DFT results

ωB97M-V/SMD//B3LYP-D4 predicts that the aqueous cleavage of the Al-N bond of Al(OH)2(H2O)-NHAl(OH)2(H2O) (a cluster model of AlN) by acetic acid (3 further explicit waters, etchant at 1 mol/L, a path on which the metal first binds the new group) (remark: this method missed its lab check; no saddle was found, so a constrained structure stands in for it; includes the metal's uptake of water; the metal may hold too few waters; forms with a further bridge, which can be much lower, were left out) has an electronic energy of the second transition state relative to the separated reactants (Al-N breaks) of -55.6 kJ/mol.

ωB97M-V/SMD//B3LYP-D4 gives the breaking of the Mo-O bond in a cluster model of MoO3, MoO2(OH)-OMoO2OH, on reaction with F⁻ in the aqueous phase (without additional explicit water molecules, etchant 1 mol L⁻¹, route in which the metal binds the incoming group first) (remark: this method missed its lab check; the vibrations don't confirm a saddle; includes the metal's uptake of water; the metal may hold too few waters; with so few waters the separated reactants lie too high, so the etchant seems too reactive; forms with a further bridge, which can be much lower, were left out) an electronic energy of the second transition state relative to the separated reactants (Mo-O breaks) of -111.3 kJ/mol.

ωB97M-V/SMD//B3LYP-D4 predicts that the cleavage of the Si-N bond in Si(OH)F2-NHSiH3 (Si3N4 cluster model) by aqueous HF in the presence of HCl (reactants plus 3 explicit H2O, preformed etchant complex conc. 1 M, associative mechanism) (remark: this method missed its lab check; no saddle was found, so a constrained structure stands in for it) has an electronic energy of the second transition state relative to the separated reactants (Si-N breaks) of -70.5 kJ/mol.